We ran r²SCAN on Ni-site Mo at the [11̄0] symmetric tilt Σ3 (112) grain boundary in CsCl-type NiAl (one segregated atom for every 0.80 nm² of boundary) (remark: not checked against measurements) and found that its free-surface segregation energy from a substitutional site in bulk NiAl (negative if bound) (solute at its most stable site on either fracture surface) is -0.21 eV.